Simulation summary

Within r²SCAN, Cs2PtH6 [Fm-3m] is found to have a theoretical smallest direct gap including spin–orbit coupling (SOC) of 4.12 eV. BiCeCl₂O₂ [P4mm, no. 99] was studied in r2SCAN+U, where its mean Bader effective charge QB of Ce equals 2.13 e, its mean Bader effective charge QB of Bi equals 1.94 e, its mean Bader effective charge QB of O equals -1.29 e and its mean Bader effective charge QB of Cl equals -0.75 e. Within r2SCAN+rVV10, KTl2Sb [Cmcm] is found to have an intraband plasma frequency of 1.86 eV, an rms band velocity at the Fermi level of 4.93 ×10⁵ m/s, an electrical resistivity times electron MFP of 84.7 ×10⁻¹⁶ Ω m², a minimum plasma frequency of 1.84 eV, a largest principal plasma frequency of 1.87 eV and a product of bulk resistivity and mean free path (ρ0λ) along the optimal axis of 77.5 ×10⁻¹⁶ Ω m². C₁₅H₁₉IN₂O₂S [P1̄, no. 2] was studied in r2SCAN+rVV10, where its mean Bader effective charge QB of C equals 0.08 e, its mean Bader effective charge QB of H equals 0.10 e, its mean Bader effective charge QB of O equals -1.38 e, its mean Bader effective charge QB of N equals -1.38 e, its mean Bader effective charge QB of S equals 3.10 e and its mean Bader effective charge QB of I equals -0.70 e. the calcium iron silicide CaFe₄Si₆ [I4̄2m, no. 121] was studied in r2SCAN shifted to the HSE06 gap, where its refractive index at 589 nm (E ⊥ c) equals 4.02 and its index of refraction along c at a wavelength of 589 nm equals 4.27. CaPtSbO6 [P-31c] was studied in r²SCAN, where its intraband plasma frequency equals 1.20 eV, its rms band velocity at the Fermi level equals 1.20 ×10⁵ m/s, its electrical resistivity times electron MFP equals 43.6 ×10⁻¹⁶ Ω m², its minimum plasma frequency equals 1.18 eV, its largest principal plasma frequency equals 1.21 eV and its product of bulk resistivity and mean free path (ρ0λ) along the optimal axis equals 42.9 ×10⁻¹⁶ Ω m². Y2ScGa2 [P4/mbm] was studied in r²SCAN, where its ratio of absorption cross-section to particle volume for a small sphere suspended in water at wavelengths of 400 to 700 nm equals 24 μm²/μm³ and its ratio of absorption cross-section to particle volume for a small sphere suspended in water at wavelengths of 700 to 1350 nm equals 5.1 μm²/μm³. B₂Ru₅Sc₂Si [P4/mbm, no. 127] was studied in r²SCAN, where its B 2p orbital occupancy per atom equals 2.4 and its occupied B 2p band center relative to the Fermi level equals -3.89 eV. the barium magnesium uranium oxide Ba₃MgU₂O₉ [P3̄m1, no. 164] was studied in r2SCAN+U, where its mean Bader effective charge QB of Ba equals 1.59 e, its mean Bader effective charge QB of Mg equals 1.76 e, its mean Bader effective charge QB of U equals 2.74 e and its mean Bader effective charge QB of O equals -1.33 e. Re3Ge7 [Cmcm] was studied in r²SCAN, where its ratio of absorption cross-section to particle volume for a small sphere suspended in water at wavelengths of 400 to 700 nm equals 4.9 μm²/μm³ and its ratio of absorption cross-section to particle volume for a small sphere suspended in water at wavelengths of 700 to 1350 nm equals 1.3 μm²/μm³. Within HSE06, the europium copper zinc phosphide Eu₃Cu₂Zn₂P₄ [P3̄m1, no. 164] is found to have a theoretical band-gap energy of 0.00 eV. V2Ni8Ge [C2/m] was studied in r²SCAN, where its intraband plasma frequency equals 2.49 eV, its rms band velocity at the Fermi level equals 1.87 ×10⁵ m/s, its electrical resistivity times electron MFP equals 16.7 ×10⁻¹⁶ Ω m², its minimum plasma frequency equals 2.26 eV, its largest principal plasma frequency equals 2.75 eV and its product of bulk resistivity and mean free path (ρ0λ) along the optimal axis equals 13.7 ×10⁻¹⁶ Ω m².